Calculated properties

According to r2SCAN+rVV10, P-4m2 HgCdTe2(100) [zincblende (110)] on Pnma Sr2Si(100) has a work of separation (WoS) of 1.32 J/m2, a shortest distance across the interface of 2.56 angstrom and an interface dipole of 2.05 eV.
At the r2SCAN+rVV10 level, I4/m Nb5Se4(110) on Fm-3m Cu(110) shows a work of separation (WoS) of 1.73 J/m2, a shortest distance across the interface of 2.27 angstrom and a contact potential difference of -0.802 eV.